Simulation summary

## monoclinic Cd3Zn3Te3SSe2 (Cm, No. 8)
Stillinger-Weber (force field) results
S-wave velocity of the polycrystalline material: 2.204 km/s
Debye characteristic temperature from elastic data: 243.1 K